Computed values

Fe$_{2}$SiO$_{4}$ in No. 148 by r2SCAN+U => enthalpy of formation -2.17 eV/atom; vs observed: Fe2SiO4 (fayalite, Pnma): formation enthalpy -1438 kJ/mol (298.15 K)
CaCoSc$_{2}$SbI$_{4}$ in No. 160 by r2SCANh => enthalpy of formation -1.32 eV/atom